DFT results

tetragonal Si5C (space group I-4m2), under 5 GPa pressure / mBEEF / theoretical band-gap energy: 0.00 eV
Co2C (space group Pnnm), +2.4% uniaxial strain along [100], other dimensions held / HSE / theoretical band-gap energy: 0.00 eV
orthorhombic Ta2C (space group Pnnm) / r²SCAN / theoretical band-gap energy: 0.00 eV; vs measured: Ta2C (hexagonal L'3 type, P63/mmc): band gap 0 eV (a metal, no gap)
Cs2KZrOCl5 (space group I4mm) / r²SCAN / theoretical band-gap energy: 4.06 eV
trigonal In2YbSb2 (space group P-3m1), with the lattice vectors of YbCd2Sb2 / HSE / theoretical band-gap energy: 0.00 eV
orthorhombic ordered NaLi2P0.5Sb0.5 (space group Pmm2) / GW (G0W0 from r²SCAN) / theoretical band-gap energy: 1.56 eV
trigonal TaHf2Se3Te3 (space group P3m1) / optB88-vdW / theoretical band-gap energy: 0.00 eV
Ta2NbRu6Pt3 (space group C2/m), at 8 GPa / WC / theoretical band-gap energy: 0.00 eV